Simulation summary

c-indium oxide, point defect Tc<sub>In</sub>, charge +3, spin 1/2, on the In site with 6 O at a mean 2.19 Å, about C2 symmetry, nucleus: In with 5 O at 2.08 to 2.20 Å, 3.48 Å from the atom with the most spin, mean of 2 alike / DD-PBE0 on HSE06 geometries (remark: the isotropic part lacks core polarization) / isotropic ¹¹⁵In hyperfine coupling a: 23.2 MHz / axial ¹¹⁵In hyperfine coupling b (A∥ = a + 2b): 0.76 MHz
zinc-blende indium phosphide [F-43m, #216], O<sub>P</sub>–O<sub>P</sub>, charge +1, spin 1/2, about Cs symmetry, nucleus: In with 1 O at 2.43 Å and 2 P at 2.62 Å, with the most spin / PBEsol on HSE06 geometries (remark: this charge is never the stable one; the isotropic part lacks core polarization) / isotropic ¹¹⁵In hyperfine coupling a: 3371 MHz / axial ¹¹⁵In hyperfine coupling b (A∥ = a + 2b): 64.1 MHz